Formula  Space group  Case  Method  Remark  Work function [eV]
FeCoPBr  Pmm2  sheet, 1 layer thick  rev-vdW-DF2  doubtful  3.63
ordered RuGe0.2Si0.8  P4/mmm  (110) surface, 4.1 Å slab  AM05  -  4.66
Au2Sb  P6_3/mmc  (0001) surface, 4.3 Å slab  TM  -  4.61
Ni2AuCu  P4mm  (110) surface, 3.8 Å slab  HSE06 hybrid DFT  doubtful  4.77
ZrPtSi2  Cmcm  (001) surface, 7.8 Å slab  HSE06 hybrid DFT  -  4.44
Ti2WSi2  P4/mbm  (101) surface, 10.6 Å slab  HISS+SOC  -  4.01
Y3Co2  P-3m1  (0001) surface, 11.6 Å film  DFT (PBEsol)  -  2.58
Co3Zn2Ge2  R-3m  (0001) surface, 6.4 Å slab  r2SCAN meta-GGA  -  3.90